Calculated properties

crystal; space group; functional; EPC constant λ; measured
Ti2MoZn; Fm-3m; linear response in PBEsol; 0.79; -
NbO; Pm-3m; linear response in PBEsol; 0.47; -
Ca2Rh3As; R-3m; linear response in PBEsol; 0.41; -
δ′-NbN; -; linear response in PBEsol; 0.19; NbN (phase not stated): electron–phonon coupling constant 0.95 (femtosecond pump-probe reflectivity)
SrPtGeSb2; I4mm; linear response in PBEsol; 0.63; -
RhPd2Be2; I4/mmm; linear response in PBEsol; 0.32; -
NaPt3B; P6/mmm; linear response in PBEsol; 0.21; -
YThFe4Ge4; P4/mmm; linear response in PBEsol; 0.26; -
ScNi2P2; I4/mmm; linear response in PBEsol; 0.23; -
BaCdSi; P-6m2; linear response in PBEsol; 0.39; -
CaMg; Pm-3m; linear response in PBEsol; 0.26; -